Within r2SCAN, the Th-Ru-Zn compound Th2RuZn (space group Amm2) is found to have a magnetic moment of 0.00 μB per atom.
Within r2SCAN+rVV10, GaCsSbBr7 (space group Cmc21) is found to have a magnetic moment of 0.00 μB per atom.
Within r2SCAN, the Ti-W-Os compound TiWOs (space group P4mm) is found to have a magnetic moment of 0.00 μB per atom.
Dion–Jacobson layered perovskite Nb3Ba2CsO10 was studied in r2SCAN, where its magnetic moment equals 0.00 μB per atom.
Within r2SCAN, the palladium thallium telluride Pd3Tl2Te2 (space group R-3m) is found to have a magnetic moment of 0.00 μB per atom.
Na2ZrO6 (space group P31m) was studied in r2SCAN, where its magnetic moment equals 0.00 μB per atom.
the zirconium niobium carbide ZrNbC2 (space group P63/mmc) was studied in PBEsol, where its magnetic moment equals 0.00 μB per atom.
Within r2SCAN+rVV10, YSeI (space group Pmmn) is found to have a magnetic moment of 0.00 μB per atom.
the Y-Co-In compound Y2CoIn8 (space group P4/mmm) was studied in r2SCAN (remark: the magnetic order is undecided), where its magnetic moment equals 0.00 μB per atom.
BiSbCl4 (space group P21) was studied in r2SCAN+rVV10, where its magnetic moment equals 0.00 μB per atom.
the cesium tin oxide Cs2SnO3 (space group Cmcm) was studied in r2SCAN, where its magnetic moment equals 0.00 μB per atom.
Within r2SCAN, the zirconium vanadium hydride ZrV2H3 (space group Cc) is found to have a magnetic moment of 0.00 μB per atom.
Within r2SCAN, Ag4ICl5 (space group C2/m) is found to have a magnetic moment of 0.00 μB per atom.
the potassium copper phosphide K3Cu3P2 (space group R-3m) was studied in r2SCAN+rVV10, where its magnetic moment equals 0.00 μB per atom.
the Yb-Au-Al compound YbAuAl (space group Pnma) was studied in r2SCAN, where its magnetic moment equals 0.00 μB per atom.
Within r2SCAN, the Sr-Ca-Pb compound SrCaPb (space group Pnma) is found to have a magnetic moment of 0.00 μB per atom.